Q: What does r²SCAN+SOC give for Co7Ni [Fm-3m, No. 225]?
A: The N(E) within ~0.4 eV of EF is 0.873 states/eV per atom, the maximum spin magnetic moment on a single atom is 1.910 μB and the maximum absolute site-resolved orbital moment m_orb is 0.073 μB.

Q: What does PBEsol give for the (11-20) surface of FrNbF6 [R-3] (4.1 Å film)?
A: The VBM depth below vacuum is 9.31 eV.

Q: What does PBEsol+U give for a (100)-oriented CaCu2O3 surface [Pmmn, No. 59] (d_slab = 8.1 Å) (remark: doubtful: it includes the strain energy of another functional's geometry)?
A: The surface energy γ is 0.61 J/m².

Task: estimate the r²SCAN+D3(BJ) result for SSe3Te2Zr3 [Cm, No. 8].
Answer: average bond length from Zr to its 6 closest atoms 2.740 Å

Task: estimate the r2SCAN result for AlCo3Fe2 [P2/m, No. 10].
Answer: atomic volume 11.4 Å3/atom

Q: What does r2SCAN give for AuPdTi6 [Pm-3, No. 200]?
A: The lattice parameter a is 5.063 Å.

Q: What does HSE06 give for dicobalt carbide [Pnnm, No. 58]?
A: The N(E) within ~0.4 eV of EF is 0.519 states/eV per atom.

Q: What does r2SCAN give for GaHf2Ni4Zn [P-3m1, No. 164]?
A: The N(E) within ~0.2 eV of EF is 0.626 states/eV per atom.